{"formula": "ordered Si0.5Ge0.5", "sg": "Pmma", "case": "(001) surface plane, 16.8 Å film, hydrogen-capped", "xc": "DFT-PBE", "electron affinity χ [eV]": 3.80}
{"formula": "AlTaO4", "sg": "I-4m2", "case": "(100) surface, 7.6 Å film", "xc": "DFT (LDA)", "electron affinity χ [eV]": 4.18}
{"formula": "wurtzite CdTe", "case": "(10-10) surface plane, 16.2 Å film", "expt.": "CdTe (cubic, F-43m): electron affinity = 4.28 eV", "xc": "PW91", "electron affinity χ [eV]": 4.11}
{"formula": "Mo1 Se1 Te1", "sg": "R3m", "case": "atomically thin sheet, 3 layers", "xc": "DFT (LDA)", "remark": "doubtful", "electron affinity χ [eV]": 3.72}
{"formula": "BaNCSCl", "sg": "P21/m", "case": "(010) surface, 9.1 Å film", "xc": "HSE06@PBE", "electron affinity χ [eV]": 1.19}
{"formula": "Al2GaP2As", "sg": "P3m1", "case": "(11-20) surface, 3.9 Å film", "xc": "DFT (r2SCAN)", "electron affinity χ [eV]": 3.65}
{"formula": "Br1 Na1 O3", "sg": "P213", "case": "(001) surface plane, 6.7 Å film", "xc": "DFT (r2SCAN)", "remark": "doubtful", "electron affinity χ [eV]": 2.04}
{"formula": "In2BAs3", "sg": "Imm2", "case": "(100) surface, 5.9 Å film", "xc": "DFT (r2SCAN)", "electron affinity χ [eV]": 4.44}
{"formula": "O6 Pb2 Sn3 Sr1", "case": "atomically thin sheet", "xc": "DFT (r2SCAN)", "remark": "doubtful", "electron affinity χ [eV]": 0.99}
{"formula": "S1 Se5 Sn3", "sg": "P31m", "case": "atomically thin sheet, 1 layer", "xc": "r²SCAN+rVV10", "remark": "doubtful", "electron affinity χ [eV]": 5.27}
{"formula": "ordered Mg0.5Zn0.5Se", "sg": "R-3m", "case": "(10-10) surface plane, 5.5 Å film", "xc": "DFT-PBEsol", "electron affinity χ [eV]": 4.21}
{"formula": "In3PSb2", "sg": "Imm2", "case": "(010) surface, 13.4 Å film", "xc": "DFT-PBEsol", "electron affinity χ [eV]": 4.21}
{"formula": "zinc blende InSb", "case": "(110) surface plane, 4.7 Å film", "expt.": "electron affinity = 4.59 eV (single crystal, (110) face, photoelectric threshold minus gap)", "xc": "PBE+D3(BJ)", "electron affinity χ [eV]": 3.77}
{"formula": "Bi1 S4 Sb1 Sn1", "sg": "R3m", "case": "atomically thin sheet, 1 layer", "xc": "DFT (LDA)", "remark": "doubtful", "electron affinity χ [eV]": 5.19}
{"formula": "Ta2O5", "sg": "Cmmm", "case": "(010) surface, 13.0 Å film", "expt.": "Ta2O5 (phase not stated): electron affinity = 3.3 eV", "xc": "PBE0@PBE", "electron affinity χ [eV]": 3.70}
{"formula": "As2Se3", "sg": "C2/m", "case": "sheet, 2 layers", "xc": "HSE06@PBE", "electron affinity χ [eV]": 4.21}
{"formula": "C1 N4 Si2", "sg": "Aea2", "case": "(100) surface plane, 13.8 Å film", "xc": "DFT-PBE", "electron affinity χ [eV]": 2.84}
{"formula": "ordered SnS1.5Se0.5", "sg": "C2/m", "case": "atomically thin sheet, 1 layer", "xc": "DFT (LDA)", "electron affinity χ [eV]": 5.53}
{"formula": "orthorhombic SrZrO3", "sg": "Pnma", "case": "(100) surface plane, 8.7 Å film", "xc": "optB88-vdW", "electron affinity χ [eV]": 2.32}
{"formula": "geikielite (MgTiO3)", "sg": "R-3", "case": "(0001) surface plane, 13.9 Å film", "xc": "DFT (r2SCAN)", "electron affinity χ [eV]": 1.98}
{"formula": "LaOI", "sg": "P4/nmm", "case": "sheet, 1 layer", "xc": "PBE+D3(BJ)", "electron affinity χ [eV]": 3.13}
{"formula": "CuPt-ordered GaP0.5As0.5", "case": "(11-20) surface plane, 5.8 Å film", "xc": "DFT-PBE", "electron affinity χ [eV]": 4.97}
{"formula": "As3 Ga2 In1", "sg": "P3m1", "case": "(11-20) surface plane, 4.2 Å film", "xc": "WC", "electron affinity χ [eV]": 3.56}
{"formula": "m-HfO2", "case": "(010) surface plane, 7.7 Å film", "expt.": "HfO2 (phase not stated): electron affinity = 2.7 eV", "xc": "DFT-PBEsol", "remark": "doubtful: the cell's symmetry or starting geometry may have kept it from a lower structure", "electron affinity χ [eV]": 1.73}